formula, space group, case, method, result
Ir3Mo, P6_3/mmc, "Lu-for-Mo substitution, 1 out of 6", TPSS, mean density of states in a window of roughly ±0.4 eV centred on EF 0.551 states/eV per atom
Hf3Au5, P4/mmm, "neutral Au vacancy (site 3 of 3), 32-atom cell, Au-rich", DFT (PBEsol), defect formation energy 1.7 eV